First-principles data

Q: What does LDA give for the (010) HfZrNbN3 surface in Imm2, #44 (9.0 Å thick) (remark: doubtful: it includes the strain energy of another functional's geometry)?
A: The surface energy is 1.96 J m-2.

Q: What does PBE give for the (100) Ni2GaSb surface in Pmn2_1, #31 (5.5 Å thick) (remark: doubtful: it includes the strain energy of another functional's geometry)?
A: The surface energy is 1.12 J m-2.

Task: estimate the MACE-MPA-0 (machine-learned potential) result for the (110) HfZrZn surface in I4mm, #107 (11.4 Å thick).
Answer: surface energy 1.63 J m-2

Task: estimate the PBE result for the (11-20) NaAuTe surface in P6_3/mmc, #194 (4.7 Å thick).
Answer: surface energy 0.22 J m-2

Q: What does PBEsol give for the (110) TaTiC2 surface in P4/mmm, #123 (6.6 Å thick) (remark: doubtful: it includes the strain energy of another functional's geometry)?
A: The surface energy is 1.82 J m-2.

Q: What does SevenNet-0 (machine-learned potential) give for the (10-10) surface of ZrReSi in P-62m (6.0 Å film)?
A: The surface energy is 2.52 J m-2.

Task: estimate the PBE+D4 result for the (110) SrCu2N2 surface in P2/m, #10 (12.5 Å thick) (remark: doubtful: it includes the strain energy of another functional's geometry).
Answer: surface energy 0.21 J m-2

Q: What does r2SCAN give for the (100) ThCoSi3 surface in I4mm, #107 (6.2 Å thick)?
A: The surface energy is 1.42 J m-2.

When Mo (bcc, Im-3m) is measured, the mean surface energy is 2.2 J/m².
Task: estimate the PBEsol result for the (001) Mo surface in Im-3m, #229 (6.3 Å thick) (remark: doubtful: it includes the strain energy of another functional's geometry).
Answer: surface energy 3.55 J m-2

Q: What does PBE give for the (001) PdSb2 surface in C2/c, #15 (15.0 Å thick) (remark: doubtful: it includes the strain energy of another functional's geometry)?
A: The surface energy is 0.67 J m-2.

Q: What does vdW-DF-C09 give for the (11-20) K2PtC2 surface in P-3m1, #164 (10.2 Å thick) (remark: doubtful: it includes the strain energy of another functional's geometry)?
A: The surface energy is 0.51 J m-2.

Q: What does PBE give for the (100) surface of FeB-type TiSi in Pnma (16.1 Å film) (remark: doubtful: it includes the strain energy of another functional's geometry)?
A: The surface energy is 2.38 J m-2.

Task: estimate the r2SCAN result for the (10-10) delta-AuSn surface (15.0 Å thick).
Answer: surface energy 0.61 J m-2

Q: What does PET-OMAD-S (machine-learned potential) give for the (100) surface of HfPtSi2 in Pmn21 (8.2 Å film)?
A: The surface energy is 1.35 J m-2.

Task: estimate the PBEsol result for the (110) L21-TiNi2Al surface (8.3 Å thick) (remark: doubtful: it includes the strain energy of another functional's geometry).
Answer: surface energy 2.05 J m-2

Q: What does r2SCAN give for the (110) ferroelectric NaNO2 surface (6.1 Å thick)?
A: The surface energy is 0.17 J m-2.

Q: What does PBEsol give for the (110) CuSn4 surface in Ccce, #68 (8.5 Å thick) (remark: doubtful: it includes the strain energy of another functional's geometry)?
A: The surface energy is 0.61 J m-2.

Q: What does PBEsol give for the (110) surface of rock-salt SnSb in Fm-3m (8.6 Å film)?
A: The surface energy is 0.46 J m-2.

Task: estimate the PBEsol result for the (0001) β-Ge3N4 surface (6.2 Å thick).
Answer: surface energy 2.08 J m-2

Q: What does PBE give for the (010) TiGeSi surface in Fdd2, #43 (8.6 Å thick) (remark: doubtful: it includes the strain energy of another functional's geometry)?
A: The surface energy is 1.69 J m-2.

Q: What does SevenNet-l3i5 (machine-learned potential) give for the (100) FeB-type HfSi surface in Pnma, #62 (10.2 Å thick)?
A: The surface energy is 2.24 J m-2.

Task: estimate the LDA result for the (110) SnSSe surface in Imma, #74 (5.3 Å thick) (remark: doubtful: it includes the strain energy of another functional's geometry).
Answer: surface energy 0.51 J m-2

Task: estimate the WC result for the (001) PdBiSb surface in P-1, #2 (12.6 Å thick) (remark: doubtful: it includes the strain energy of another functional's geometry).
Answer: surface energy 0.44 J m-2

Q: What does PBEsol give for the (110) CsCl-type RbI surface (18.5 Å thick)?
A: The surface energy is 0.14 J m-2.